alpha-quartz silicon dioxide [#154], As–H defect pair (As_Si–H_i), spin state with total moment 0 μB for defect charge +2 and 1 μB for defect charge +1; HSE06 + one-dimensional multiphonon theory (remark: it has rearranged away from the named sites; one charge is never the lowest (negative U); the pair isn't bound at some charges; one vibration describes it poorly; other routes probably dominate; depends on where the coupling is taken; such values missed their lab check badly, and real capture can be far faster); direct multiphonon electron capture cross-section at 300 K, charge state +2 5.3e-19 cm²; direct multiphonon electron capture cross-section at 150 K, charge state +2 9.1e-19 cm²; direct multiphonon electron capture cross-section at 450 K, charge state +2 5.6e-19 cm²; direct multiphonon rate coefficient for electron capture at T = 300 K into the defect with initial charge q = +2 8.8e-12 cm³/s; thermal activation energy of σn near 300 K, electron capture at q = +2 -0.01 eV
c-silicon, substitutional Ti impurity, spin state with total moment 0 μB for defect charge 0 and 1 μB for defect charge -1; DD-r2SCAN + one-dimensional multiphonon theory with HSE06 coupling (remark: from an extrapolated curve; other routes probably dominate; such values missed their lab check badly, and real capture can be far faster); direct multiphonon electron capture cross-section at 300 K, charge state 0 4e-17 cm²
wurtzite gallium(III) nitride [#186], Mo dopant on a Ga site, spin state with total moment 1 μB for defect charge +2 and 2 μB for defect charge +1; HISS + one-dimensional multiphonon theory with HSE06 coupling (remark: other routes probably dominate; such values missed their lab check badly, and real capture can be far faster); direct multiphonon electron capture cross-section at 300 K, charge state +2 1.1e-24 cm²
monoclinic HfO2 [P21/c], interstitial Co, net spin 1 μB at charge +2 and 2 μB at charge +1; r2SCAN + one-dimensional multiphonon theory with HSE06 coupling (remark: a lower electronic state was found; the host also self-traps holes; such values missed their lab check badly, and real capture can be far faster); direct MPE hole capture cross section at 300 K (initial charge +1) 5.5e-21 cm²
4H-silicon carbide [#186], Ir interstitial, spin state with total moment 0 μB for defect charge +1 and 1 μB for defect charge 0; r2SCAN + one-dimensional multiphonon theory with HSE06 coupling (remark: other routes probably dominate; depends on where the coupling is taken; such values missed their lab check badly, and real capture can be far faster); direct multiphonon electron capture cross-section at 300 K, charge state +1 5.8e-18 cm²
monoclinic gallium(III) oxide, N interstitial, total magnetic moment 1 μB for q = 0 and 0 μB for q = -1, metastable configuration at q = 0; HISS + one-dimensional multiphonon theory with HSE06 coupling (remark: the carrier changes its orbital on the way; such values missed their lab check badly, and real capture can be far faster); direct multiphonon electron capture cross-section at 300 K, charge state 0 1.5e-16 cm²
zincite (zinc(II) oxide), N dopant on an O site, spin state with total moment 2 μB for defect charge +1 and 1 μB for defect charge 0; HISS + one-dimensional multiphonon theory with HSE06 coupling (remark: one charge is never the lowest (negative U); from an extrapolated curve; other routes probably dominate; depends on where the coupling is taken; such values missed their lab check badly, and real capture can be far faster); direct multiphonon electron capture cross-section at 300 K, charge state +1 5.1e-19 cm²
beta-silicon nitride, C interstitial, total magnetic moment 1 μB for q = -3 and 0 μB for q = -4, metastable configuration at q = -3; DD-r2SCAN + one-dimensional multiphonon theory with HSE06 coupling (remark: one charge is never the lowest (negative U); the same atoms are lower as another defect; an unsure charge correction; the repulsion is overstated; such values missed their lab check badly, and real capture can be far faster); direct multiphonon electron capture cross-section at 300 K, charge state -3 1.8e-23 cm²
monoclinic IGZO [#10], S dopant on an O site, cation-ordered structure, O site coordinated by 1 Ga + 3 In, average distance 2.15 Å, total magnetic moment 1 μB for q = +5 and 0 μB for q = +4, metastable configuration for q = +4; HISS + one-dimensional multiphonon theory with HSE06 coupling (remark: it has rearranged away from the named sites; one charge is never the lowest (negative U); an unsure charge correction; from an extrapolated curve; other routes probably dominate; such values missed their lab check badly, and real capture can be far faster); direct multiphonon electron capture cross-section at 300 K, charge state +5 9.1e-17 cm²
alpha-aluminum oxide, C interstitial, total magnetic moment 1 μB for q = +1 and 0 μB for q = 0, metastable configuration at q = +1; HISS + one-dimensional multiphonon theory with HSE06 coupling (remark: one charge is never the lowest (negative U); depends on where the coupling is taken; such values missed their lab check badly, and real capture can be far faster); direct MPE hole capture cross section at 300 K (initial charge 0) 2.6e-24 cm²
bixbyite indium(III) oxide, Cr dopant on an In site, at the In site with 6 O neighbors (average distance 2.19 Å), spin moment 1 μB in the +2 charge state and 2 μB in the +1 charge state; HISS + one-dimensional multiphonon theory with HSE06 coupling (remark: the carrier changes its orbital on the way; other routes probably dominate; depends on where the coupling is taken; such values missed their lab check badly, and real capture can be far faster); direct multiphonon electron capture cross-section at 300 K, charge state +2 1.9e-20 cm²